r²SCAN run on Ta2Fe (I4/mmm) finished: CIE 1976 lightness = 81, color coordinate a* = 3, b* value = 1, CIELAB chroma C* = 3
r²SCAN run on Y2Ni5C3 (P4/mbm) finished: CIE 1976 lightness = 73, color coordinate a* = 4, b* value = 5, CIELAB chroma C* = 6
r²SCAN run on La8Cu2Zn (C2/m) finished: CIE 1976 lightness = 86, color coordinate a* = -1, b* value = 2, CIELAB chroma C* = 3
r²SCAN run on CaLa2Ga3 (P4/mmm) finished: CIE 1976 lightness = 85, color coordinate a* = -2, b* value = 5, CIELAB chroma C* = 6
r²SCAN run on TiNb3 (P4/mmm) finished: CIE 1976 lightness = 77, color coordinate a* = 5, b* value = -1, CIELAB chroma C* = 5
r²SCAN run on BaCuIn (Pnma) finished: CIE 1976 lightness = 78, color coordinate a* = 2, b* value = -2, CIELAB chroma C* = 3
r²SCAN run on LaNi2Ga3 (P6/mmm) finished: CIE 1976 lightness = 75, color coordinate a* = 4, b* value = 6, CIELAB chroma C* = 7
r²SCAN run on SrCoIrP2 (I-4m2) finished: CIE 1976 lightness = 70, color coordinate a* = 5, b* value = 6, CIELAB chroma C* = 8
r²SCAN run on MgVRhIr (P4mm) finished: CIE 1976 lightness = 80, color coordinate a* = -3, b* value = 2, CIELAB chroma C* = 4
r²SCAN run on SrCa2SiO (P4/mmm) finished: CIE 1976 lightness = 65, color coordinate a* = 1, b* value = -3, CIELAB chroma C* = 3
r²SCAN run on La3Ga3Si2 (Cmcm) finished: CIE 1976 lightness = 74, color coordinate a* = 4, b* value = 0.00, CIELAB chroma C* = 4
r²SCAN run on La2Cu4AgAl3 (P-4m2) finished: CIE 1976 lightness = 80, color coordinate a* = 4, b* value = 4, CIELAB chroma C* = 6
r²SCAN run on Ti5WGa4 (P4/mmm) finished: CIE 1976 lightness = 78, color coordinate a* = 1, b* value = 2, CIELAB chroma C* = 2
r²SCAN run on Ca2Rh4GaGe3 (P-4m2) finished: CIE 1976 lightness = 80, color coordinate a* = 4, b* value = 4, CIELAB chroma C* = 6
r²SCAN run on Dy4CrGa12 (Im-3m) finished: CIE 1976 lightness = 82, color coordinate a* = 3, b* value = 0.00, CIELAB chroma C* = 3
r²SCAN run on Ca2Pd4Ga3 (Cmce) finished: CIE 1976 lightness = 81, color coordinate a* = 0.00, b* value = 9, CIELAB chroma C* = 9
r²SCAN run on W2RhIr (Pmm2) finished: CIE 1976 lightness = 77, color coordinate a* = -1, b* value = -4, CIELAB chroma C* = 4
r²SCAN run on BiZrGe2O8 (I-4m2) finished: CIE 1976 lightness = 45, color coordinate a* = -2, b* value = 5, CIELAB chroma C* = 5
r²SCAN run on CsCl-type LuPd (Pm-3m) finished: CIE 1976 lightness = 80, color coordinate a* = 11, b* value = 28, CIELAB chroma C* = 30
r²SCAN run on SrAlGe (P63/mmc) finished: CIE 1976 lightness = 70, color coordinate a* = 0.00, b* value = -1, CIELAB chroma C* = 1
r²SCAN run on YCdZn (P-62m) finished: CIE 1976 lightness = 81, color coordinate a* = -5, b* value = 5, CIELAB chroma C* = 7
r²SCAN run on Sc3SiC (Cmcm) finished: CIE 1976 lightness = 72, color coordinate a* = 5, b* value = 0.00, CIELAB chroma C* = 5
r²SCAN run on La8RhAl2 (Immm) finished: CIE 1976 lightness = 83, color coordinate a* = 2, b* value = 2, CIELAB chroma C* = 2
r²SCAN run on CaAg12 (I4/mmm) finished: CIE 1976 lightness = 95, color coordinate a* = -1, b* value = 5, CIELAB chroma C* = 5
r²SCAN run on LuRhPo (F-43m) finished: CIE 1976 lightness = 69, color coordinate a* = 1, b* value = -1, CIELAB chroma C* = 1
r²SCAN run on Pd6Zn5Sb (Cmmm) finished: CIE 1976 lightness = 76, color coordinate a* = 6, b* value = 3, CIELAB chroma C* = 7
r²SCAN run on Ag4AuSb (Pm) finished: CIE 1976 lightness = 87, color coordinate a* = -1, b* value = 7, CIELAB chroma C* = 7
r²SCAN run on WNi3 (Pmmn) finished: CIE 1976 lightness = 83, color coordinate a* = 0.00, b* value = -1, CIELAB chroma C* = 1
r²SCAN run on TmAu3 (Pmmn) finished: CIE 1976 lightness = 82, color coordinate a* = 0.00, b* value = 12, CIELAB chroma C* = 12
r²SCAN run on ZrTi2Ru (P4/mmm) finished: CIE 1976 lightness = 80, color coordinate a* = 3, b* value = -1, CIELAB chroma C* = 3
r²SCAN run on CoNi2Pt (I-4m2) finished: CIE 1976 lightness = 86, color coordinate a* = -1, b* value = 1, CIELAB chroma C* = 2
r²SCAN run on Cu3AsS4 (P-43m) finished: CIE 1976 lightness = 60, color coordinate a* = 2, b* value = 4, CIELAB chroma C* = 4